* WF6 adsorbed on a bare GaP(110) slab, molecularly adsorbed at 0.80 per nm²: rev-vdW-DF2//r2SCAN+rVV10 (remark: the same calculation in r2SCAN+rVV10 missed its lab check) adsorption energy (negative if bound) -0.49 eV
* a-InGaZnO4 terminated by OH at an areal density of 6.9 nm⁻², band of the antisymmetric W-F stretch of F bonded to W (mixed with the Ga-O stretch of OH bonded to Ga and In; 2 modes per cell) at the reacting site after the step O-H* + O-WF5* → (O)2WF4* + HF (earlier: WF6 binds at O-H and loses F as HF), A_cell = 1.2 nm²: PBEsol (remark: not checked against measurements; one small patch, and a learned potential made the glass; the product may have lower forms; rough, from few k-points) absolute IR intensity A per cell (E ∥ surface, both directions summed) 440 km/mol
* ordered Hf0.5Zr0.5O2 (P21), rhodium atom occupying a hafnium lattice site (Rh_Hf), atomically ordered alloy: DD-RSH-CAM luminescence band width at 300 K for capture of a hole by the defect with charge -2 0.76 eV
* 3C-SiC, vanadium atom occupying a silicon lattice site, most stable configuration of each charge state: DD-r2SCAN (remark: not checked against measurements) defect relaxation volume for q = 0 3.8 Å^3, (dE_f/dε_∥)_min over orientations, (001) biaxial strain, tension positive, q = 0 -90 meV/%, (dE_f/dε_∥)_max over orientations, (001) biaxial strain, tension positive, q = 0 -47 meV/%, lowest slope of formation energy vs. tensile strain among defect orientations, uniaxial stress along [110], charge 0 -48 meV/%, strain derivative of the defect formation energy for uniaxial stress along [110] (tensile strain positive), charge state 0, maximum over defect orientations -25 meV/%